First-principles data

According to HSE, Ta5VCo10 in #71 has a calculated band gap Eg of 0.00 eV.
According to GGA-PBEsol, a (110) thin film of Pd4AuCu (about 12 Å thick, with Cd for the outermost Au) has a calculated band gap Eg of 0.00 eV.
At the rev-vdW-DF2 level, β-PbO in Pbcm shows a calculated band gap Eg of 2.00 eV. In the lab, it shows a band gap of 2.8 eV (massicot (β), approximate value).
According to GGA-PBEsol, a (110) thin film of In2Te (about 12 Å thick, with Ag for the outermost In) has a calculated band gap Eg of 0.00 eV.
According to HSE12, a (110) slab of V3Mo2Rh in #123 (6.4 Å film) has a calculated band gap Eg of 0.00 eV.
According to HISS, BaCu4As2 in R-3m has a calculated band gap Eg of 0.00 eV.
At the HISS level, PtZn4Ag4 in Cm shows a calculated band gap Eg of 0.00 eV.
According to r²SCAN, a (001) slab of Si3C in #63 (6.6 Å film) has a calculated band gap Eg of 0.00 eV.
At the HSE06+D3 level, Hf2TiSe6 in #12 shows a calculated band gap Eg of 0.67 eV.
At the GGA-PBEsol level, MgHf2In3 in #65 shows a calculated band gap Eg of 0.00 eV.
According to LDA, a (11-20) thin film of W2Al (about 13 Å thick ({110} on the underlying cubic axes)) has a calculated band gap Eg of 0.00 eV.
At the LDA level, Bi2Sb2S3Te3 in Pm shows a calculated band gap Eg of 0.20 eV.
According to r²SCAN, a (110) slab of Sc2IrAg in #225 (9.3 Å film) has a calculated band gap Eg of 0.00 eV.
According to TPSS, SnFBr in P21/m has a calculated band gap Eg of 2.61 eV.
According to SOGGA, Pd8Si in #139 has a calculated band gap Eg of 0.00 eV.
According to HSE, PtPdGe2 in #31 has a calculated band gap Eg of 0.00 eV.
According to vdW-DF-cx, a (100) slab of CoPt2 in #139 (4.0 Å film) has a calculated band gap Eg of 0.00 eV.
According to GGA-PBEsol, Te2PtS6 in #12 has a calculated band gap Eg of 0.68 eV.
At the HSE12s level, the (100) surface of Rb2CaSn2Se4 in C2/m (7.7 Å film) shows a calculated band gap Eg of 2.02 eV.
At the r²SCAN level, a (100) slab of ordered Mg0.4Cd0.4Zn0.2S in #44 (6.0 Å film) shows a calculated band gap Eg of 2.52 eV.
According to r²SCAN, Ir5Rh in #38 has a calculated band gap Eg of 0.00 eV.
According to HSE, TaNbNi2Si2 in Pmn21 has a calculated band gap Eg of 0.00 eV.
At the HSE level, a (110) slab of ScHfCu in #107 (6.7 Å film) shows a calculated band gap Eg of 0.00 eV.
At the MGGAC level, a two-dimensional structure of H2Cd2O3 in #164 (1 layer) shows a calculated band gap Eg of 1.84 eV.
According to HSE, the (110) surface of AgAl8 in I4/mmm (12.1 Å film) has a calculated band gap Eg of 0.00 eV.
According to SG4, a (100) slab of SrLa2Sn2 in #127 (4.5 Å film) has a calculated band gap Eg of 0.00 eV.
According to DD-RSH-CAM, Ni3ZnO7 in #148 has a calculated band gap Eg of 3.05 eV.
At the HSE level, Y4AgAl3 in #123 shows a calculated band gap Eg of 0.00 eV.
At the HSE level, the (110) surface of CsInBr3 in Fm-3m (12.1 Å film) shows a calculated band gap Eg of 1.53 eV.
At the HSE level, a (110) thin film of Sr4Mg3Zn2 (about 8 Å thick (on the ordered crystal's own axes), with In for the outermost Zn) shows a calculated band gap Eg of 0.00 eV.
According to vdW-DF-cx, a (010) slab of InBi in #59 (8.5 Å film) has a calculated band gap Eg of 0.00 eV.
At the GGA-PBEsol level, a (100) thin film of Ag8Cu (about 9 Å thick ({731} on the underlying cubic axes), with Au for the outermost Ag) shows a calculated band gap Eg of 0.00 eV.